Simulation summary

Q: What does r²SCAN give for W at a substitutional site (W$_{Au}$) in face-centered cubic gold (remark: the same calculation in PBEsol missed its lab check)?
A: The relaxation volume is -0.7 Å^3, the dE_f/dε for biaxial strain in the (111) plane, tension positive is 4 meV/% and the ∂E$_{form}$/∂ε for [100] uniaxial loading with free lateral relaxation, tensile strain positive is 0 meV/%.

Task: estimate the HSE06//r2SCAN+rVV10 result for a rearranged model of amorphous SiO$_{2}$ with OH termination in which chlorine replaces 0.7 OH groups per square nanometer (1.45 nm² supercell) (remark: one patch of a glass that a learned potential made).
Answer: highest occupied state of the slab's upper half relative to the vacuum level -9.01 eV and LUMO energy of the top half of the slab with respect to the vacuum level -1.53 eV

Task: estimate the r2SCAN-D4//ωB97X-D3(BJ) result for the process IrH(PF$_{3}$)$_{2}$(g) + e⁻ → Ir(PF$_{3}$)$_{2}$(g) + H⁺(g) + 2e⁻ (remark: not checked against measurements).
Answer: thermochemical threshold E$_{th}$(0 K) 16.79 eV

Q: What does r2SCAN+rVV10//rev-vdW-DF2 give for Ta(HBr)NBr adsorbed on the N termination of epsilon-TaN(10$\bar{1}$1) (remark: the same calculation in rev-vdW-DF2 missed its lab check; some starts fell apart, so it may be short-lived)?
A: The ΔE$_{form}$ (ref. Ta(s), HBr(g), NH$_{3}$(g), H$_{2}$(g)) is -3.80 eV.

Task: estimate the HSE06 (partly with r2SCAN force constants) + T-matrix and Boltzmann transport result for Zn-site Fe (Fe$_{Zn}$) in IGZO [R3m] (ordered cell, q = +2, 4 unpaired spins, no phonon-electron scattering, n$_{def}$ = 1e20 cm⁻³, isotropic average) (remark: the same calculation in r2SCAN missed its lab check on dopants that give free carriers; the defect's scattering is probably a little low; leaves out scattering by the defect's spin or reorientation; the real, disordered material conducts heat much less well).
Answer: κ$_{L}$ (300 K, defect IFC perturbation only) 20.7 W m-1 K-1

Q: What does transition-state theory on rev-vdW-DF2//r2SCAN+rVV10 give for the reaction Ru(tmm)(CO)3 → Ru(tmm)(CO)2* + CO* (Ru(tmm)(CO)3 = tricarbonyl(trimethylenemethane)ruthenium) at a full inhibitor layer of (dimethylamino)trimethylsilane (bound by SiMe3(NMe2) → SiC5H14N* + ½ H2; 1.9 per nm²) on clean (0001) facet of Ru (at a gas pressure of 10 Pa, in a 1.57 nm² simulation cell) (remark: not checked against measurements; from a constrained structure, not a true saddle; the inhibitors move aside, over an unknown barrier; the top may be a constrained point on the way into the layer; with estimated vibrations)?
A: The Arrhenius E$_{a}$ of the reaction from the adsorbed state at 250 °C is 0.97 eV, the log10 of the surface reaction rate constant relative to the adsorbed state, k in s⁻¹, T = 250 °C is 2.7, the log10 of the reverse rate constant in s⁻¹ at 250 °C is -20.3 and the decadic logarithm of the reaction probability per incident molecule at 250 °C is -16.4.

Q: What does PBE0-D3(BJ)/SMD//B3LYP-D4 give for the aqueous oxidation of the Ge-Si bond of GeH(GeH3)(SiH3)-SiH3 (a cluster model of SiGe) by HO2⁻ (3 further explicit waters, etchant at 1 mol/L, multistep oxidation) (remark: this method missed its lab check; no saddle was found, so a constrained structure stands in for it)?
A: The ΔG of TS2 vs. separated reactants (Ge–Si cleavage, 25 °C) is 26.1 kJ/mol.

Q: What does RPBE ΔSCF on r2SCAN+rVV10 geometries give for an O atom (bonded to C, and to Ti of the surface) of intact adsorbed acetylacetone (enol) on bare C54-TiSi2(001) (coverage 0.64 per nm²) (remark: not checked against measurements; the thin slab distorts; the surface is metastable, as it has a lower form)?
A: The core-level O 1s binding-energy shift (relative to O bonded to C in gaseous Hacac, after adding the adsorbate-free surface's work function) is -2.08 eV.

Q: What does PBEsol on HSE06 geometries give for a Si dangling bond (backed by three N) (charge +1; 6.4 Å into the amorphous Si3N4 from the interface; nearest its centre are Si at 0.0 Å, N at 1.7 Å and N at 1.7 Å) in a stack of SiO2 on Si3N4 (remark: atoms' shifts narrowly missed their lab check; one small model of the interface)?
A: The defect-induced N 1s XPS binding energy shift in the initial-state approximation, averaged over 2 atoms located 3.4 Å from the center of the defect is 0.54 eV and the defect-induced initial-state ΔE$_{B}$(N 1s) for one atom at a distance of 3.5 Å from the defect center is 0.50 eV.

Q: What does ωB97M-V//ωB97X-D3(BJ) give for the process SiClBrI(g) + e⁻ → SiClI(g) + Br⁺(g) + 2e⁻ (remark: not checked against measurements)?
A: The thermochemical threshold E$_{th}$(0 K) is 13.75 eV.

Task: estimate the RPBE result for a single Ru adatom on Mo(110) under 3% of biaxial compression (remark: not checked against measurements).
Answer: hopping barrier along the easiest diffusion direction 0.716 eV

Q: What does RPBE//r2SCAN+rVV10 give for the etch step (*Si)2(*SiBr)SiBr + H(g) → Si-H-Si, with the radical bridging the two atoms whose bond has parted (H• breaking the Si-Si back bond) on (2×1)-reconstructed Si(100) carrying one Br on every dimer atom (1.18 nm² supercell) (remark: not checked against measurements)?
A: The E$_{ads}$ before reaction (negative = bound) is 0.09 eV and the reaction energy referenced to the separated reactants is -0.70 eV.

Task: estimate the r²SCAN result for an O atom (bonded to 3 In and 1 Ga; 2.48 Å from the defect) at an O vacancy (charge 0; the missing O was bonded to 2 In and 2 Ga; nearest metals Ga at 1.5 Å, Ga at 1.7 Å, In at 2.3 Å, In at 2.4 Å and Ga at 3.4 Å) in amorphous In-Ga-Zn oxide (In:Ga:Zn = 4:1:1) (remark: such values missed their lab check; a learned potential made the glass; the structure isn't a minimum in HSE06).
Answer: C_Q(¹⁷O) 3.04 MHz and electric field gradient asymmetry parameter 0.56

Task: estimate the r2SCAN+rVV10 result for a neutral Ge atom on Si's site in clean Si(001)-2×1 at an in-plane strain of −3.0% (2.22 nm² supercell) (remark: this method missed its lab check).
Answer: E$_{seg}$, 9th → 1st (outermost) layer (negative if favorable) -0.37 eV, segregation energy from the ninth to the second atomic layer, negative if favourable -0.01 eV, energy of the atom in the third layer between the dimer rows relative to the ninth layer -0.03 eV, segregation energy from the ninth to the third atomic layer (under a dimer row), negative if favourable 0.02 eV, segregation energy to the 4th atomic layer from the 9th, between the dimer rows (negative = energetically favored) -0.04 eV and ΔE$_{seg}$ (L9 → L4, sub-dimer-row site), <0 favourable 0.02 eV

Q: What does LAK + defect scattering theory give for an Al-on-Ni antisite (Al$_{Ni}$) in nickel monoaluminide [Pm$\bar{3}$m] (remark: not checked against measurements)?
A: The dilute-limit defect resistivity per at.% is 2.98 μΩ cm per at.%.

Task: estimate the CCSD(T)//PBE0-D3(BJ) result for the gas-phase reaction [BeCl2]2 → 2 BeCl2 (remark: not checked against measurements).
Answer: ΔH$_{diss}$ at 298 K 103.0 kJ/mol

Q: What does r2SCAN+rVV10 give for the reaction Ti-O + H2O → Ti-OH + H-O of one molecule with one Ti-O bond in amorphous phase of TiO$_{2}$ (transition state for attack at the Ti of one TiO6 unit, on a typical 2.02 Å bond whose leaving O is shared by 3 Ti at 101° and 138° to it) (remark: a learned potential made the glass; other bonds change too; the attacked bond doesn't fully break; a higher saddle may lie on the way)?
A: The Bader effective charge of the Ti being attacked is 2.30 e, the Bader charge on the leaving O atom is -1.20 e, the AIM charge on the oxygen atom from the reactant molecule is -1.30 e and the transferred-H Bader charge is 0.63 e.

Q: What does rev-vdW-DF2 give for the reaction CHCHCH* → C$_{2}$H$_{2}$* + CH* on Si-terminated IrSi(011) (axes b < a < c) (remark: not checked against measurements)?
A: The reaction energy with each species adsorbed separately is 1.19 eV.

Task: estimate the r2SCAN+rVV10 result for BuPO3H2 adsorbed on bare Co(0001) (not dissociated, surface concentration 0.68E14 cm-2).
Answer: shortest adsorbate–surface O–Co distance 2.12 Å, maximum change in P–O bond length upon adsorption 0.060 Å, maximum change in O–H bond length upon adsorption 0.031 Å and maximum change in P–C bond length upon adsorption -0.011 Å

Q: What does ωB97M-V//ωB97X-D3(BJ) give for the reactant complex of the gas-phase protolysis BBr3 + N2H4 → BBr2NHNH2 + HBr (singlet) (remark: not checked against measurements)?
A: The ΔH(298 K) relative to separated reactants is -141.9 kJ/mol.

Task: estimate the r²SCAN result for a Zn atom (bonded to 5 O; 2.58 Å from the defect) at interstitial H (charge +1; as a hydroxyl; nearest metals Zn at 2.5 Å, Zn at 2.6 Å, In at 2.8 Å, Zn at 2.9 Å and Zn at 3.0 Å) in In-Ga-Zn oxide (amorphous, 2:1:2 metal atomic ratio) (remark: such values missed their lab check; a learned potential made the glass).
Answer: ⁶⁷Zn NMR quadrupolar coupling parameter C_Q 12.4 MHz and electric field gradient asymmetry parameter 0.84

Task: estimate the TASK on r2SCAN+rVV10 geometries result for tetragonal (P4mm) BaTiO$_{3}$(001) sandwiched between SrO-terminated SrRuO$_{3}$(001) electrodes under short-circuit conditions (17 cation planes thick, ending in TiO2, cubic perovskite SrRuO3 strained to fit the film, abrupt single-domain model, with Hf in place of all the outermost cations at its top interface, polarized toward the top interface) (remark: not checked against measurements).
Answer: out-of-plane electric field E$_{z}$ inside the film (negative if antiparallel to P) -2.5 MV/cm

Task: estimate the rev-vdW-DF2 result for the reaction CH3CH2CH2* → CH3CHCH2* + H* on Cu(111).
Answer: d(C–H) at the transition state for the bond being cleaved 1.55 Å, imaginary frequency of the transition state (magnitude, rigid slab) 967 1/cm, net Bader charge of the adsorbate at the transition state -0.22 e and E$_{ZPE}$(TS) − E$_{ZPE}$(IS) -0.15 eV

Q: What does RPBE on rescaled r2SCAN geometries give for a free-standing 0.48 nm diameter [001] nanowire of dinickel silicide [Pnma] (12-atom Ni$_{8}$Si$_{4}$ repeat unit, axial transport at 300 K) (remark: not checked against measurements; functionals differ widely on its moments; its moments gain little, and may vanish with more k-points)?
A: The G$_{ball}$ is 2.18 G₀, the ballistic conductance normalised to cross-sectional area is 0.890 ×10¹⁵ S/m², the (G$_{bal}$/A)/(G$_{bal}$/A)_bulk is 1.51, the σ/σ$_{bulk}$ (same constant τ) is 1.19 and the relative contribution of the higher-conductance spin channel to the ballistic conductance is 51 %.